Computed values

orthorhombic ZnCuCsSe2 in Cmme, neutral Zn vacancy, 30-atom cell, chemical potentials of the pure elements; DFT (PBEsol); defect formation energy: 1.71 eV